Computed values

r2SCANh gives SnGe₄Se₃Te₂ (space group R3m, no. 160) (remark: doubtful) a theoretical bandgap energy of 0.63 eV.
DFT (PBEsol) predicts that GeSi₂C₂Sn (space group Imm2, no. 44) (P = 9 GPa) has a mean atomic volume of 14.1 Å^3/atom.
PBEsol+SOC gives ScP₂S₄I (space group P4/mmm, no. 123) (P = 3 GPa) a DOS within ~0.2 eV of EF of 0.281 states/eV per atom.
DFT (PBE) predicts that Cd₂Zn₃O₅ (space group Immm, no. 71) (P = 4 GPa) has a mean atomic volume of 11.8 Å^3/atom.
RPBE gives K2AgBiSb2 (space group P-4m2) an E_form of -0.29 eV atom⁻¹.
MACE-MPA-0 (machine-learned potential) gives Co3Ag3Sn2 (space group R3m) a mean atomic volume of 16.4 Å^3/atom.
LAK predicts that YAl₃N₄ (space group Pm-3m, no. 221) has a theoretical bandgap energy of 2.25 eV.
r2SCAN meta-GGA gives Hf2SnGeO8 (space group Immm) a min. optical phonon freq. at Γ (imag. as negative) of 56.47 1/cm.
r2SCAN meta-GGA predicts that LiRhIn₂ (space group Fm-3m, no. 225) has a mean atomic volume of 16.9 Å^3/atom.
SevenNet-0 (machine-learned potential) gives DyScTe₂ (space group R-3m, no. 166) (remark: without LO-TO splitting) a highest optical phonon frequency at Γ of 203 1/cm.
DFT (PBE) predicts that ScCu₂InO₄ (space group P2/m, no. 10) has a min. optical phonon freq. at Γ (imag. as negative) of 44.83 1/cm and an average high-frequency dielectric constant of 5.604.
PET-MAD-S 1.6 (machine-learned potential) predicts that ZrHfO₄ (space group P-4m2, no. 115) (ε_biax = +1% in the (001) plane) (remark: without LO-TO splitting) has a highest optical phonon frequency at Γ of 648 1/cm.
MACE-MPA-0+D3(BJ) (machine-learned potential) gives MgSnZn2O4 (space group P-42m) (at 8 GPa) (remark: without LO-TO splitting) a highest optical phonon frequency at Γ of 515 1/cm.
DFT (PBE) predicts that TiO2 (space group P3121) (+1% uniaxial strain along [0001]) (remark: doubtful) has a hole effective mass (harmonic mean over directions) of 1.702 m₀. As measured, unstrained TiO2 (anatase, I41/amd) has a hole mass of 0.8 m_e.
MACE-MPA-0+D3(BJ) (machine-learned potential) gives InAlO₃ (space group C2/m, no. 12) (ε_[001] = +4.5%, uniaxial) a mean atomic volume of 12.1 Å^3/atom.
DFT (PBEsol) gives tin (Sn) (space group Imma, no. 74) (ε_biax = -3% in the (001) plane) (remark: doubtful) a total energy per atom referenced to zero strain of 22.65 meV atom⁻¹.
DFT (PBEsol) gives lead iron tantalate (Pb₂FeTaO₆) (space group Pmm2, no. 25) (ε_biax = -2% in the (010) plane) (remark: not the ground state) a magnetization M of 0.40 μB per atom.
PBEsol+D3(BJ) predicts that AsAlO3 (space group R3m) has an elastic Debye temperature θD of 549.5 K.
rigid-ion Morse (force field) predicts that barium titanate (BaTiO₃) (space group Amm2, no. 38) (ε_[010] = +2%, uniaxial) (remark: doubtful) has a total energy per atom referenced to zero strain of 3.463 meV atom⁻¹ and a longitudinal stress in uniaxial tension (+) or compression (−) of 4.307 GPa.
DFT (PBE) predicts that a freestanding sheet of Cr₂F₃Cl₃ (ΔL/L0 = +2.4% along the in-plane direction orthogonal to a shortest lattice vector, other dimensions clamped) has a theoretical bandgap energy of 1.66 eV.
rev-vdW-DF2 predicts that Na₂V₃S₆Te (space group P-62m, no. 189) has a DOS within ~0.4 eV of EF of 0.428 states/eV per atom.
MACE-MPA-0 (machine-learned potential) gives Sb2AlP2As (space group P3m1) (remark: doubtful: it relaxed to a cell whose proportions differ from the given one's by over 8%; without LO-TO splitting) a highest optical phonon frequency at Γ of 379 1/cm.
PET-OMAD-S (machine-learned potential) predicts that MoRu₂ (space group Fd-3m, no. 227) has a mean atomic volume of 14.5 Å^3/atom.
WC predicts that TlAl₂P₃ (space group I-4m2, no. 119) has an effective mass of electrons of 0.10 m₀.
HSE06 hybrid DFT predicts that Rb2AgInF6 (space group Fm-3m) has a theoretical bandgap energy of 3.64 eV.
DFT (PBEsol) gives V₃CrO₈ (space group Cmmm, no. 65) (ε_biax = +1.5% in the (001) plane) a unit cell dimension a of 6.465 angstrom, a unit-cell edge length b of 6.490 angstrom, a cell length c of 5.567 angstrom, a crystallographic density Dx of 4.732 g/cm^3, a mean nearest-neighbour distance of 1.889 angstrom and a min. Cr–1NN distance of 1.926 angstrom.
PET-OMAD-S (machine-learned potential) predicts that ZnIn2Te4 (space group I-4) (+1% biaxial strain in the (001) plane, other dimensions held) has a total energy per atom referenced to zero strain of 1.317 meV atom⁻¹ and a direction-averaged in-plane stress σip (positive for tension) of 0.612 GPa.
rev-vdW-DF2 predicts that InB2N3 (space group Cmcm) has an effective mass of electrons of 0.39 m₀.
PBEsol0 gives aluminum nitride (AlN) (-4.5% biaxial strain in (11-20), no Poisson relaxation) a theoretical Eg^dir of 6.781 eV. As measured, unstrained AlN (wurtzite, P63mc) has a band gap of 6.3 eV (298 K).
r2SCAN meta-GGA predicts that Ta₅NbC₆ (space group C2/m, no. 12) (ε_[100] = -0.8%, uniaxial) has a DOS within ~0.4 eV of EF of 0.302 states/eV per atom, a total energy per atom referenced to zero strain of 1.080 meV atom⁻¹ and a longitudinal stress in uniaxial tension (+) or compression (−) of -3.979 GPa.
r2SCAN meta-GGA predicts that TiCoPtAl (space group Pmmm) (-2.4% biaxial strain in the (001) plane) has a DOS within ~0.2 eV of EF of 0.442 states/eV per atom, a mean Fermi speed of 4.043 10⁵ m/s, a spin polarization P close to the Fermi level of 66.91 % and a largest on-site spin moment of 1.479 μB.
DFT (PBEsol) gives Ti₅Te₂Se₂ (space group C2/m, no. 12) (ε_biax = -3.6% in the (100) plane) a DOS within ~0.2 eV of EF of 0.687 states/eV per atom, a total energy per atom referenced to zero strain of 22.90 meV atom⁻¹ and a direction-averaged in-plane stress σip (positive for tension) of -5.811 GPa.